At the optB88-vdW//r2SCAN+rVV10 level, the reaction Ru(EtCp)2 → RuC14H17* + H* (Ru(EtCp)2 = bis(ethylcyclopentadienyl)ruthenium) at a full inhibitor layer of butanethiol (bound by BuSH → C4H9S* + H*; 0.7 per nm²) on dried a-SiO2 with strained, exposed Si sites and 1.4 free OH/nm² (1.45 nm² cell) (remark: not checked against measurements; one patch of a glass that a learned potential made; the slab has a lower form) shows a reaction energy (from the separated reactants to the adsorbed products) of -0.08 eV.
At the rev-vdW-DF2//r2SCAN+rVV10 level, the reaction O-H* + LaCp3 → O-La(C5H5)2* + CpH (LaCp3 = tris(cyclopentadienyl)lanthanum) at a full inhibitor layer of butanethiol (bound by BuSH + OH* → C4H9S* + H2O; 3.3 per nm²) on amorphous HfO2 with 6.7 OH per nm² (1.19 nm² cell) (remark: not checked against measurements; one patch of a glass that a learned potential made; the inhibitors move aside, over an unknown barrier) shows a transition-state energy (relative to the separated reactants) of 0.78 eV, an activation barrier (from the adsorbed state) of 1.73 eV, a shift of the transition-state energy by the inhibitor (inhibited less uninhibited surface, each at its best site) of 1.66 eV, a reaction energy (from the separated reactants to the adsorbed products) of 0.48 eV and a reaction energy (from the separated reactants to the separated products) of 0.47 eV.